Computed values

monoclinic Ir2Co in C2/m, (001) slab, d_slab = 12.0 Å
functional: DFT-LDA
magnetic moment: 0.49 μ_B/atom

hexagonal NbPtCu in P-6m2, (11-20) slab, d_slab = 6.5 Å
functional: BEEF-vdW
vacuum work function: 4.93 eV

tetragonal MgSc3Pd2 in P4/mmm, (110) slab, d_slab = 11.9 Å
functional: DFT-LDA
DOS within ~0.2 eV of E_F: 0.980 states/eV per atom

Na2Fe2OSe2 in I4/mmm, (100) surface, 4.0 Å film
functional: DFT (r2SCAN)
electron affinity χ: 3.41 eV

trigonal InGa3P3Sb in P3m1, (11-20) slab, d_slab = 6.0 Å
functional: DFT (r2SCAN)
nearest-neighbor distance averaged over all atoms: 2.395 Å
vertical distance between the film's topmost and bottommost nuclei: 4.868 Å
minimum interatomic distance: 2.296 Å

CuAu-ordered CuInS2, indium-site nickel, 1-in-8 replacement
functional: PBEsol+DMFT
maximum long-time d-shell magnetic moment in the paramagnetic phase: 0.544 μ_B
largest instantaneous d-shell magnetic moment: 1.031 μ_B

tetragonal RhPt in I41/amd, (110) slab, d_slab = 8.2 Å
functional: r2SCAN+SOC
E_surf: 2.39 J/m²

Rh3CuAl4 in Pmmm, neutral Al vacancy (next to 4 Cu and 4 Rh), 32-atom cell, from the pure elements
functional: r2SCAN+D3(BJ)-ATM
energy of formation: 2.34 eV

tetragonal V3Cu2 in I4/mmm, (001) slab, d_slab = 13.7 Å
functional: hybrid DFT (HSE06)
calculated band gap: 0.00 eV

TaNbC2 in P4/nmm
functional: r2SCAN+SOC
DOS within ~0.4 eV of E_F: 0.324 states/eV per atom

Y3AuZn2 in P4/mmm
functional: DFT (PBEsol)
DOS within ~0.4 eV of E_F: 0.788 states/eV per atom

Zr2SO3I4 in P1
functional: SevenNet-l3i5+D3(BJ) (machine-learned potential)
bulk modulus: 19 GPa

TiTa6Nb2 in P-3m1, (0001) surface, 17.0 Å film
functional: DFT (r2SCAN)
vacuum work function: 3.83 eV

wurtzite InP in P63mc, phosphorus-site arsenic, 1-in-18 replacement
functional: DFT (r2SCAN)
substitution energy E_sub: 0.01 eV

CaLaCuGa, (110) thin film, with a thickness of about 10 Å
functional: DFT (PBEsol)
DOS within ~0.2 eV of E_F: 0.636 states/eV per atom

Nb2RhS6, neutral Rh vacancy in a sheet, 45-atom cell, from the pure elements
functional: DFT-LDA
remark: doubtful: it includes the strain energy of another functional's geometry
energy of formation: 3.01 eV

rhombohedral NbSn2S6 in R-3, nanosheet, 1 ML
functional: r2SCAN+D3(BJ)
calculated band gap: 0.00 eV

cubic Ti3AuH3 in Pm-3n, gold-site gallium, 1-in-4 replacement
functional: PET-MAD-S 1.6 (machine-learned potential)
substitution energy E_sub: 0.01 eV

orthorhombic CoGaSn in Ima2
functional: BEEF-vdW
remark: doubtful: the cell and its end members may not have kept one structure
energy relative to the composition-weighted average of CoSn2 and CoGa2 in their I4/mcm forms: 53.27 meV per atom

orthorhombic In9Ga2Sn in Pmmm, neutral missing indium atom (site 6 of 6), 24-atom supercell, elemental reference states
functional: hybrid DFT (HSE06)
remark: doubtful: it includes the strain energy of another functional's geometry
energy of formation: 0.22 eV

cubic Sr2FeTaO6 in Fm-3m
functional: SOGGA
remark: not the ground state; doubtful: the moment doesn't fit the electron count, so bands are partly filled on this k-mesh
highest spin magnetic moment among all atomic sites: 3.904 μ_B

tetragonal Sr3Ir4Ga4 in I-42m, gallium-site germanium, 1-in-12 replacement
functional: DFT (PBEsol)
DOS within ~0.4 eV of E_F: 0.550 states/eV per atom

α-cristobalite GeO2 in P41212, (001) slab, d_slab = 9.0 Å
functional: DFT (PBEsol)
E_surf: 1.55 J/m²

orthorhombic SrFe2NAs in Cmcm
functional: HSE12s
calculated band gap: 0.00 eV